Calculated properties

Compound  Space group  System  Method  Remark  Result
protonolysis reaction SiH2F2(g) + H2(g) → SiH3F(g) + HF(g)  -  -  ωB97M-V//ωB97X-D3(BJ)  -  transmission coefficient κ (Eckart tunneling, highest TS, 100 °C) 2.1; transmission coefficient κ (Eckart tunneling, highest TS, 200 °C) 1.6; transmission coefficient κ (Eckart tunneling, highest TS, 300 °C) 1.4; transmission coefficient κ (Eckart tunneling, highest TS, 400 °C) 1.2
a shorted capacitor of polar (Pca21) HfO2 (001) between Mo(110) electrodes  -  8 cation planes thick, bcc Mo strained to fit the film, abrupt single-domain model, polarization counted from cubic fluorite, with 1/2 O removed for each outermost cation at its top interface, polarized away from the top interface  LDA on r2SCAN+rVV10 geometries  not checked against measurements; includes any change in the interface's reconstruction  relative formation energy ΔE_f (stoichiometric interface as zero, O2 reservoir at 0 K, uncorrected) 4.71 eV per O removed
pristine α-Al2O3(1-102)  -  ordered monolayer of the thiol C18H38S (R-SH → RS* + H*, R = octadecyl, H* on a surface anion), molecular coverage 2.74 nm⁻², 2 per periodic cell  rev-vdW-DF2  -  number of gauche defects in the tails 1 per cell; average number of bonds to the surface 1 per molecule; average S–Al bond length (molecule–surface) 2.33 Å
Al(CH3)3 adsorbed on Ru(0001) precovered with 9.8 O per nm²  -  1.02 nm² cell  r2SCAN+rVV10//rev-vdW-DF2  the same calculation in rev-vdW-DF2 missed its lab check on clean surfaces; an adsorbed state may be short-lived  adsorption energy ΔE_ads (exothermic negative) -1.92 eV; E_ads − E_ads(clean surface), positive if weaker 0.42 eV
hydroxyl-terminated monoclinic HfO2(-111) with 2.3 terminal and 2.3 bridged OH per nm²  -  band of the antisymmetric Ga-C stretch of CH2 bonded to C and Ga (one mode per cell) at the reacting site after the step O-H* + GaEt3 → O-GaEt2* + C2H6, in-plane cell area of 1.3 nm²  DFT (PBEsol)  the product may have lower forms  mean bond length ⟨r⟩ of the stretching bonds 1.970 Å
W2C  P-31m  Os migration by the vacancy mechanism, on W's site, paired with a vacancy of W  PBEsol on r2SCAN geometries  not checked against measurements  solute–vacancy binding enthalpy at 0 K (positive when the pair is bound) 0.39 eV
Ag  Fm-3m  interstitial Cl, under 1 bar of Cl2, if no compound forms  RPBE on rescaled r2SCAN geometries  not checked against measurements  log10 of the chlorine solubility (atoms per host atom) at 100 °C -33.5; log10 of the chlorine solubility (atoms per host atom) at 400 °C -20.6; log10 of the chlorine solubility (atoms per host atom) at 800 °C -14.5
zinc-blende InP  F-43m  Ge on P's site, charge 0, spin 1/2, about C1 symmetry, nucleus: P with 4 In at 2.55 to 2.57 Å, 4.25 Å from the atom with the most spin  HSE06 hybrid DFT  sensitive to the k-mesh; the isotropic part lacks core polarization  isotropic ³¹P hyperfine coupling constant 14.5 MHz; ³¹P anisotropic hyperfine coupling constant b (A∥ = a + 2b) 17.8 MHz
α-cristobalite SiO2(101) pre-covered with 4.9 F/nm² and then loaded with 1.2 HF/nm²  -  recoil ejection of H2O from the surface, centre-of-mass kick of H2O away from the surface along its normal, not covalently bonded, O lying 0.46 Å below the highest atom, 1.63 nm² cell, 0 K  r2SCAN molecular dynamics  not checked against measurements; may be off, as the trajectory didn't conserve energy well  estimated final outward KE of escaped H2O following a recoil of 0.2623 eV 0.00 eV
TS2 for cleavage of the Si–N bond of the SiCN model cluster SiF3-N(CH3)SiH3 by HF in water  -  3 further explicit waters, etchant at 1 mol/L, associative path; at this point: H transfer  B3LYP-D4/C-PCM  -  Si–N_LG distance (LG: leaving group) 1.794 Å; magnitude of the imaginary frequency ν‡ 914 1/cm
gaseous Zr(NEt2)2  -  name: bis(diethylamido)zirconium  G0W0@ωB97X-D3(BJ)//ωB97X-D3(BJ)  not checked against measurements; a ground state's spin is unsure; spin-contaminated  binding energy of the occupied level numbered 1 from the HOMO, degenerate sets counted once 5.4 eV; binding energy of the occupied level numbered 2 from the HOMO, degenerate sets counted once 5.5 eV; binding energy of the occupied level numbered 3 from the HOMO, degenerate sets counted once 8.1 eV; binding energy of the occupied level numbered 4 from the HOMO, degenerate sets counted once 8.5 eV; binding energy of the occupied level numbered 5 from the HOMO, degenerate sets counted once 10.4 eV; binding energy of the occupied level numbered 6 from the HOMO, degenerate sets counted once 10.7 eV
gas-phase dissociation MgCp(CF3) → Mg(CF3) + Cp  -  -  r2SCAN-D4//ωB97X-D3(BJ)  not checked against measurements  ΔE_diss(0 K) 3.48 eV